DFT results

clean Co(0001), trimethylaluminium adsorbed, 0.84 nm² supercell, gas pressure 10 Pa by transition-state theory on optB88-vdW//r²SCAN+rVV10 (remark: not checked against measurements; a lower, reacted state exists; the adsorbed molecule has a nearly broken bond) -> log10 θ$_{mol}$,eq (fractional, non-reactive) at 250 °C -1.7
the reaction IrCp(CO)2* + H* → Ir(CO)2* + CpH* on Al/Ir-terminated IrAl(110) by optB88-vdW//rev-vdW-DF2 (remark: this method puts whole depositions too far uphill) -> reaction energy at infinite separation of the adsorbed species -0.31 eV
the aqueous cleavage of the Si-Si bond of Si(SiH3)2(OH)-SiH3 (a cluster model of silicon) by water, 6 further explicit waters, in pure water, associative path by ωB97M-V/SMD//B3LYP-D4 (remark: this method missed its lab check) -> effective activation Gibbs energy at 25 °C (maximum rise above the lowest preceding minimum, reactants included) 95.4 kJ mol⁻¹, base-10 logarithm of the per-bond Eyring rate (s⁻¹) in neat water at 25 °C -3.9
CF$_{3}$COOH on θ = 0.25 ML O (fcc hollows, 2×2) on Ir(111), coverage 0.98 per nm², reacted: split into C2O2F3 (on Ir) and H (on O), 1 O-H bond opened by r²SCAN+rVV10 (remark: not checked against measurements; other products may be lower) -> reactive adsorption energy from the gas (negative if exothermic) -1.54 eV
(101)-oriented α-cristobalite SiO$_{2}$ with a single-silanol surface concentration of 4.9 × 10¹⁴ cm⁻², O atom (in C3H11HfO6Ti; bonded to Ti and Hf; accepting an H bond from O) of the adsorbed product of the step Hf-O-H* + Ti(OMe)4 → Hf-O-Ti(OMe)3* + MeOH (earlier: HfCl4 binds at O-H and loses Cl as HCl, then H2O replaces the grafted group's Cl with OH, releasing HCl (three times)), coverage 0.61 × 10¹⁴ cm⁻² by HSE06 ΔSCF on r²SCAN+rVV10 geometries (remark: its lab check passed, but had no case like this; the product may have lower forms) -> O 1s BE (vs. E$_{vac}$ of the adsorbate-free surface, one-point calibration to experiment) 536.17 eV, O 1s relative binding energy (substrate line set to zero) -1.78 eV
cubic RhSi (P2$_{1}$3) by DFT (r2SCAN) (remark: not checked against measurements) -> Schottky formation energy per f.u. (isolated vacancies) 2.27 eV, antisite pair formation energy (non-interacting defects) 5.84 eV, Rh Frenkel defect formation energy per pair, non-interacting limit 5.25 eV, Si Frenkel defect formation energy per pair, non-interacting limit 6.68 eV
gaseous Ti(OtBu)3, name: tris(tert-butoxo)titanium by ωB97M-V//ωB97X-D3(BJ) -> contribution of titanium 3d atomic orbitals to the molecular orbital holding the excess electron in the relaxed anion 68 %, contribution of titanium 4s atomic orbitals to the molecular orbital holding the excess electron in the relaxed anion 27 %, root-mean-square (RMS) radius of the orbital occupied by the extra electron in the geometry-optimized anion 1.8 Å
aqueous cleavage of the Sn-O bond of Sn(CH3)(OH)2-OSn(OH)2CH3 (a cluster model of a tin-oxo resist) by acetic acid, explicit solvation by 3 further H2O, 1 mol dm⁻³ etchant, mechanism in which the metal first coordinates the new ligand by r²SCAN-D4/SMD//B3LYP-D4 (remark: this method missed its lab check; no saddle was found, so a constrained structure stands in for it; includes the metal's uptake of water; the metal may hold too few waters; forms with a further bridge, which can be much lower, were left out) -> Gibbs free energy of the first transition state (Sn-O bond formation) relative to the separated reactants at 25 °C -2.6 kJ mol⁻¹, Gibbs energy of the second transition state relative to the separated reactants (Sn-O forms and Sn-O breaks, 25 °C) -13.4 kJ/mol
bare Ru(0001), H2 adsorbed on a full inhibitor layer of butanal (bound by butanal → C4H7O* + ½ H2; 3.8 per nm²), 1.57 nm² cell by transition-state theory on r²SCAN+rVV10 (remark: this method missed its lab check on layers' densities and losses; includes a rearrangement of the surface; the adsorbed molecule has a nearly broken bond) -> Arrhenius desorption activation energy of the intact molecule at 250 °C 0.30 eV, log10(ν$_{des}$ / s⁻¹) for desorption of the intact molecule at 250 °C 15.4, lg(k$_{des}$/s⁻¹), molecular desorption, T = 150 °C 11.8, lg(k$_{des}$/s⁻¹), molecular desorption, T = 250 °C 12.5, lg(k$_{des}$/s⁻¹), molecular desorption, T = 350 °C 12.9
reactant complex of the gas-phase reaction HfCp2Cl2 + SiH(OSiH3)3 → Hf(Si(OSiH3)3)Cp2Cl + HCl, singlet; second reactant: a molecular model of a hydride; surface modeled: silica by ωB97X-D3(BJ) -> Hf-Cl bond length (bond that breaks during the reaction) 2.43 Å, Mayer bond order of the Hf–Cl bond broken in the reaction 0.92, H-Si bond length (bond that breaks during the reaction) 1.47 Å, Mayer bond order of the H–Si bond broken in the reaction 0.95, Hf–Si distance (bond formed in the reaction) 4.72 Å, Mayer bond order of the Hf–Si bond formed in the reaction 0.00
RuOCl + Cl channel of gas-phase RuOCl$_{2}$ dissociation by r²SCAN-D4//ωB97X-D3(BJ) (remark: not checked against measurements; a ground state's spin is unsure) -> bond strength (BDE, 0 K) 3.63 eV
[Pb(H$_{2}$O)$_{6}$]²⁺(aq) + F⁻(aq) ⇌ [PbF(H$_{2}$O)$_{3}$]⁺(aq) + 3 H$_{2}$O by LC-ωPBE-D3(BJ)/SMD//B3LYP-D4 with no outer waters (remark: the same calculation in ωB97M-V/SMD missed its lab check; the method's mean absolute error on like measurements is 8.8 log units) -> lg K for complex formation at 25 °C 18.0